Calculations on the (100) surface of CaCu2GaGe (space group Imm2) (12.0 Å film) with HSE03 yield a calculated band gap E_g of 0.00 eV.
With HSEsol, we obtain for AlLiS2 (space group I-42d) a calculated band gap E_g of 4.39 eV.
Calculations on Mg2ZnSi (space group Amm2) with DFT-HSE06 yield a calculated band gap E_g of 0.00 eV.
With DFT-HSE06, we obtain for CsCl2 (space group C2/m) a calculated band gap E_g of 3.41 eV.
With rMS-RPBEl, we obtain for the (001) surface of LaRhSi (space group P213) (12.7 Å film) a calculated band gap E_g of 0.00 eV. In experiments on bulk LaRhSi (cubic, P213), the band gap is 0 eV (a metal, no gap).
With DFT-HSE06, we obtain for a slab model of the (10-10) surface of GaNi2La (~11 Å thick, indexed on the ordered crystal's axes, outermost La replaced by Lu) a calculated band gap E_g of 0.00 eV.
With DFT-HSE06, we obtain for VTi3CN3(11-20) surface (space group R3m) (t_film = 5.9 Å) a calculated band gap E_g of 0.00 eV.
Calculations on AgNa2Cl3 (space group Immm) with HSEsol yield a calculated band gap E_g of 3.80 eV.